Simulation summary

Formula & Space group & Case & Functional & Remark & Result \\
\hline
orthorhombic NdGeSi & Cmcm & - & PBEsol+SOC & - & DOS near E_F (about ±0.2 eV) 2.539 states/eV per atom; highest spin magnetic moment among all atomic sites 2.910 μ_B; magnitude of the largest atomic orbital magnetic moment 2.537 μ_B \\
orthorhombic In3Al2B3P8 & P222 & +1% biaxial strain in the (010) plane & PBEsol & - & hole effective mass (harmonic mean over directions) 0.246 m_e; strain energy 1.654 meV per atom; average in-plane stress (σ_xx + σ_yy)/2 (tensile > 0) 1.472 GPa \\
rhombohedral Sc2BiSbO6 & R3 & - & SevenNet-0 (machine-learned potential) & - & VRH shear modulus G 33.15 GPa; Hill Young's modulus E_H 81.36 GPa; stiffness matrix element C11 137.5 GPa; stiffness matrix element C12 58.38 GPa; stiffness matrix element C13 8.14 GPa; stiffness matrix element C33 69.34 GPa \\
monoclinic ordered AlSb0.6As0.4 & C2 & - & PBEsol & - & polycrystalline longitudinal elastic wave velocity v_l 5.045 km s⁻¹; transverse elastic wave velocity in the polycrystal 2.822 km s⁻¹; Θ_D (elastic) 313.3 K \\
hexagonal ZrTe & P-6m2 & +3% uniaxial strain along [1-100] & r2SCAN & - & strain energy 6.268 meV per atom; stress along the uniaxial loading direction (positive for tension) 2.805 GPa \\
HfNbS4 & P2/m & - & r²SCAN+D3(BJ) & - & calculated band gap 0.00 eV \\
monoclinic InGaB4As6 & Cm & -3% uniaxial strain along [001], other dimensions held & r2SCAN & - & calculated minimum direct energy gap 0.628 eV \\
orthorhombic Nb3Ru5Ir4 & Pmmm & - & LDA & - & DOS near E_F (about ±0.4 eV) 0.838 states/eV per atom \\
Pd2SnSb & Amm2 & - & PET-OMat-S (machine-learned potential) & - & VRH shear modulus G 23.20 GPa; Hill Young's modulus E_H 64.50 GPa; highest Γ-point phonon frequency of the simulation cell 149.0 cm^-1; Poisson's ratio (Voigt–Reuss–Hill average) 0.390; polycrystalline longitudinal elastic wave velocity v_l 3.676 km s⁻¹; transverse elastic wave velocity in the polycrystal 1.561 km s⁻¹ \\
monoclinic Zr2TiPd2Ni2As4 & Pm & - & HSE06 & - & calculated band gap 0.00 eV \\
trigonal Mg3Zn3Se5Te & P3m1 & on the lattice of Cd3Zn3Se5Te & HSE06 & - & onset energy of strong light absorption (abs. coeff. 10/μm) 3.632 eV; spectral reflectance at 589 nm 17.84 %; RI at 589 nm 2.462; k at 589 nm 0.014; RI at 193 nm 2.269; k at 193 nm 1.765 \\
orthorhombic W4Ir2PtAg & Pmm2 & - & vdW-DF-cx & - & DOS near E_F (about ±0.2 eV) 0.533 states/eV per atom \\
monoclinic HfWO5 & C2/m & - & PET-OMAD-S (machine-learned potential) & - & cell volume per atom 14.0 Å^3/atom \\
tetragonal Mg5CoNi2O8 & P4/mmm & - & r2SCAN & not the ground state & VRH shear modulus G 115.8 GPa; Hill Young's modulus E_H 286.7 GPa; stiffness matrix element C11 341.7 GPa; stiffness matrix element C12 113.3 GPa; stiffness matrix element C13 102.0 GPa; stiffness matrix element C33 322.8 GPa \\
rhombohedral Ca3BiO6 & R-3 & - & OFR2 & - & cell volume per atom 14.6 Å^3/atom \\
trigonal Hg5ZnSe5Te & P3 & - & Stillinger-Weber (force field) & - & stiffness matrix element C44 17.67 GPa; Poisson's ratio (Voigt–Reuss–Hill average) 0.335; polycrystalline longitudinal elastic wave velocity v_l 3.164 km s⁻¹; transverse elastic wave velocity in the polycrystal 1.575 km s⁻¹; Θ_D (elastic) 173.2 K \\